Task: estimate the DFT (LDA) result for perovskite (BaTiO3)_8 containing 3 substitutional Ca at Ba positions (one quasi-random realization, no residual stress) (remark: not checked against measurements; the perovskite cell's tilts and polarity may come from its cation order).
Answer: energy of formation from the perovskites, 0.625 BaTiO3 + 0.375 CaTiO3 156.3 meV per formula unit